Calculated properties

Formula  Symmetry  Case  Theory  Remark  Result
gray antimony (Sb)  -  (11-20) surface, d_slab = 6.6 Å  r2SCAN meta-GGA  -  electron affinity 4.4 eV
tetragonal barium peroxide  -  Lu substitutional on Ba, 1 out of 8  GGA-PBEsol  -  net spin moment of the cell 0.999 μB; largest spin moment on one atom 0.430 μB
InGaAl2Sb4  Cm, monoclinic  (010) surface, d_slab = 11.0 Å  LAK  -  electron affinity 4.0 eV
Hf2CO  R-3m, rhombohedral  Ta substitutional on Hf, 1 out of 14  revPBE  doubtful: it includes the strain energy of another functional's geometry  substitution energy 1.3 eV
InTeI  P21/c  sheet, 2 layers  r²SCAN+D3(BJ)  -  hole mass (harmonic mean over directions) 1.221 m_e
GaVC2  R3m  (11-20) surface, 6.5 Å film  DFT-LDA  -  electron affinity 4.2 eV
Pt6Li3Pd  Pm, monoclinic  -  DFT-LDA  doubtful: it includes the strain energy of another functional's geometry  energy of mixing from Pt3Pd2 and Pt3Li2 in the R-3m structure -9.475 meV/atom
MgGe2O5  P-1, triclinic  -  rigid-ion Morse (force field)  -  bulk modulus 93 GPa
Li4PCl  R-3m, rhombohedral  (11-20) surface, d_slab = 8.4 Å  GGA-PBEsol  -  surface energy 0.4 J/m2
orthorhombic PdS2  Pbca  sheet, 1 layer  rev-vdW-DF2  -  ionization energy 5.7 eV
TaWSe4  P-6m2, hexagonal  neutral vacancy on the W sublattice, 24-atom host supercell, chemical potentials taken from the elemental phases  GGA-PBEsol  doubtful: it includes the strain energy of another functional's geometry  defect formation energy 4.8 eV
2H-tungsten ditelluride  -  2D form, 3 layers thick  optB88-vdW  -  cleavage energy 0.4 J/m2
PbSnSSe  R3m, rhombohedral  -  DFT-LDA  -  energy of formation -0.5 eV/atom
cubic double perovskite barium yttrium tantalate  -  (110) surface, d_slab = 8.9 Å  GGA-PBEsol  -  surface energy 1.4 J/m2
RuFeS4  P2/m, monoclinic  neutral Fe antisite on the Ru site, biaxial ε_∥ = +1.5%, (010) plane in the ordered lattice's basis, cell size 24 atoms, μ_i at pure-element values  PET-OMat-S (machine-learned potential)  -  defect formation energy 0.0 eV
CoCu3  R-3m  (11-20) surface, 7.5 Å film  MEAM (force field)  -  surface energy 1.5 J/m2
Ga5AlN4P2  Cm, monoclinic  -  GGA-PBE  -  bulk modulus 122 GPa
TiSnS3Se  P3m1  neutral S-on-Sn antisite, 24-atom cell, from the pure elements  MACE-MPA-0+D3(BJ) (machine-learned potential)  -  defect formation energy 2.2 eV
half-Heusler ScAuSn  -  Bi substitutional on Sn, 1 out of 8  PET-OMat-S (machine-learned potential)  -  substitution energy 0.8 eV
γ-gallium selenide  -  2D form, 3 layers thick  r²SCAN+D3(BJ)  -  mean distance to the nearest neighbour 2.444 Å; height between the outermost atoms 20.85 Å; mean spacing of the layers 8.050 Å
ScZnAlO4  R3m, rhombohedral  (11-20) surface, d_slab = 8.0 Å  GGA-PBEsol  -  ionization energy 5.9 eV
β-TaNO  P21/c  (001) surface, 7.7 Å film  PBE0@PBE  -  ionization energy 8.0 eV
ordered W0.5Mo0.5Al5  P312, trigonal  neutral W antisite on the Al site (site 5 of 5), 36-atom host supercell, chemical potentials taken from the elemental phases  WC  doubtful: it includes the strain energy of another functional's geometry  defect formation energy 1.1 eV
SnPtS2TeSe  -  2D form  rev-vdW-DF2  -  ionization energy 5.1 eV